First-principles data

When trigonal Au<sub>3</sub>CoSn<sub>4</sub> in P-3m1, No. 164 is calculated with DFT-r2SCAN, the lattice constant a is 4.180 Å, the unit-cell parameter c is 11.11 Å, the density ρ is 11.11 g cm⁻³ and the average nearest-neighbour interatomic distance is 2.694 Å.